DFT results

compound  space group  system  method  work function [eV]
MnRhCoZn  F-43m  (110) surface, 6.1 Å film  LDA  4.8